First-principles data

DFT-PBEsol run on ordered In₀.₅Al₀.₅P₀.₅Sb₀.₅ (space group Pmm2), -1% uniaxial strain along [001] (remark: without LO-TO splitting) finished: highest zone-center phonon = 367 cm-1
GFN1-xTB (tight binding) run on 4H-SiC, +2.4% uniaxial strain along [1-100], other dimensions held finished: energy relative to the unstrained cell = 7.838 meV/atom, uniaxial stress, positive in tension = 9.122 GPa
r²SCAN+D3(BJ)-ATM run on Ga₂GeSiO₇ (space group Cm), on the lattice of In2GeSiO7 finished: theoretical band gap = 2.27 eV
rev-vdW-DF2 run on WTaS₄ (space group P3̄m1) finished: density of states within about 0.4 eV of the Fermi level = 0.318 states/eV per atom
DFT-PBE run on CdCoO₂ (space group Pmc2₁), spins ferromagnetic finished: magnetic moment = 0.76 μB/atom
DFT-r2SCAN run on Hf₃SnO₈ (space group Pm3̄m) finished: volume = 10.7 Å³/atom
DFT-PBEsol run on PbB₂GeO₆ (space group R3̄), -1.5% biaxial strain in the (0001) plane finished: energy relative to the unstrained cell = 4.190 meV/atom, mean in-plane stress, positive in tension = -3.869 GPa
DFT-PBEsol run on Ti₃CN₂ (space group C2/c) finished: density of states within about 0.4 eV of the Fermi level = 0.335 states/eV per atom
DFT-PBE run on Sr₂SmIn (space group Fm3̄m) finished: volume = 38.2 Å³/atom
DFT (LDA) run on GeCr2SiS6 (space group R3) (remark: not the ground state) finished: magnetic moment = 0.60 μB/atom
HSE06@PBE run on ordered InAl₀.₅Ga₀.₅O₃ (space group R3), at 3 GPa finished: theoretical band gap = 3.87 eV
PBE+U run on CuPtCrF6 (space group P-31c) finished: largest spin moment on one atom = 3.010 μB
DFT-PBE run on Ir, at 10 GPa finished: density of states within about 0.2 eV of the Fermi level = 0.928 states/eV per atom, mean Fermi velocity = 7.834 10⁵ m/s
GFN1-xTB (tight binding) run on InB₅P₆ (space group Amm2) finished: volume = 17.5 Å³/atom
DFT (LDA) run on rock-salt HfN (space group Fm-3m) finished: elastic constant C44 = 131.2 GPa, Poisson's ratio (Hill average) = 0.255, longitudinal speed of sound in a polycrystal = 6.189 km/s, transverse speed of sound in a polycrystal = 3.550 km/s, elastic Debye temperature = 525.7 K [expt.: C44 = 150 GPa (rock salt), Poisson's ratio = 0.25 (cubic), Debye temperature = 421 K (B1, calorimetric, computed per mole of metal atoms only, low-temperature specific heat)]
revTPSS run on PtCoO2 (space group R-3m) (remark: doubtful) finished: density of states within about 0.2 eV of the Fermi level = 0.145 states/eV per atom
DFT-PBE run on ordered Na₀.₅Li₀.₅C (space group C2) finished: electron effective mass = 0.92 m_e
PET-OMat-S (machine-learned potential) run on Ba₂FeVO₆ (space group Pmm2), -4.5% biaxial strain in the (100) plane finished: energy relative to the unstrained cell = 33.94 meV/atom, mean in-plane stress, positive in tension = -10.12 GPa
PET-MAD-S 1.6 (machine-learned potential) run on ordered PdSi₀.₅Ge₀.₅ (space group P2₁), -1% uniaxial strain along [010] finished: volume = 15.3 Å³/atom
MACE-MPA-0 (machine-learned potential) run on ordered Zr₀.₂₅Hf₀.₇₅O₂ (space group Pmmm) finished: formation energy = -3.65 eV/atom
DFT-r2SCAN run on 2H-Ge, at 3 GPa finished: lowest optical phonon at the zone centre (negative if imaginary) = 52.70 cm⁻¹
DFT-PBEsol run on Pb₂AlTaO₆ (space group P4/mmm), +3% shear strain between [001] and [110] finished: theoretical smallest direct gap = 1.403 eV
SevenNet-l3i5 (machine-learned potential) run on ordered Hf₀.₂Zr₀.₈N (space group C2/m) finished: shear modulus (Hill average) = 122.3 GPa, Young's modulus (Hill average) = 314.3 GPa
DFT-r2SCAN run on cubic Ag2O (space group Pn-3m) finished: theoretical smallest direct gap = 0.239 eV [expt.: band gap = 1.2 eV (300 K)]